Computed values

NiSO [P4/nmm] was studied in PBEsol+DMFT, where its maximum dynamically screened moment of a d shell in the paramagnetic state equals 1.553 μB and its instantaneous d-shell moment (maximum over sites) equals 1.749 μB.